{"compound": "uncovered (111) face of CoSi2 with a terminal silicon–cobalt–silicon trilayer", "system": "I atom (bonded to Ti, and to Co and Si of the surface; one of 2 alike) of intact adsorbed TiI4, adsorbed at an areal density of 0.91/nm²", "method": "r2SCAN on r2SCAN+rVV10 geometries", "remark": "partly dissociated, with a bond stretched by over 18%; at best metastable, as a reacted form is lower", "ground-state partial charge on I from Bader analysis [e]": -0.32, "QTAIM charge of I in the presence of the core hole, including the hole's charge [e]": 0.03, "adsorbate's uptake of Bader electrons in response to core ionisation (overstates the charge transfer)": 0.75}
{"compound": "RuSi", "space_group": "Pm-3m", "system": "iodine trapped by the silicon vacancy, I adjacent to 8 Ru and 6 Si", "method": "r2SCAN meta-GGA", "q_Bader(I) [e]": 0.24, "I Bader volume [Å^3]": 15.4}
{"compound": "am-SiO2 with a surface OH concentration of 4.1 per nm²", "system": "I atom (in I2Ti; bonded to Ti; one of 2 alike) of the adsorbed product of the step O-H* + O-TiI3* → (O)2TiI2* + HI (earlier: TiI4 binds at O-H and loses I as HI), adsorbed at an areal density of 0.69/nm²", "method": "r2SCAN on r2SCAN+rVV10 geometries", "remark": "one small patch, and a learned potential made the glass; the surface is metastable, as it has a lower form; the product may have lower forms", "ground-state partial charge on I from Bader analysis [e]": -0.45, "QTAIM charge of I in the presence of the core hole, including the hole's charge [e]": 0.18, "adsorbate's uptake of Bader electrons in response to core ionisation (overstates the charge transfer)": 0.20, "spread of initial-state I 3d5/2 binding-energy shifts over like sites (maximum minus minimum) [eV]": 0.09}
{"compound": "clean (100)-oriented TiN surface", "system": "I atom (bonded to H, and to Ti of the surface) of intact adsorbed HI, adsorbed at an areal density of 0.86/nm²", "method": "r2SCAN on r2SCAN+rVV10 geometries", "remark": "at best metastable, as a reacted form is lower", "ground-state partial charge on I from Bader analysis [e]": 0.03, "QTAIM charge of I in the presence of the core hole, including the hole's charge [e]": 0.24, "adsorbate's uptake of Bader electrons in response to core ionisation (overstates the charge transfer)": 0.90}